Simulation summary

CsCuZrSe3 [Cmcm] (temperature: 300, doping: 20) was studied in scattering in proportion to the density of states in r²SCAN, where its Seebeck coefficient at 300 K and an electron concentration of 10²⁰ cm⁻³ with a scattering rate proportional to the density of states equals -179 μV/K and its thermopower at p = 10²⁰ cm⁻³ and T = 300 K with a scattering rate proportional to the density of states equals 86 μV/K.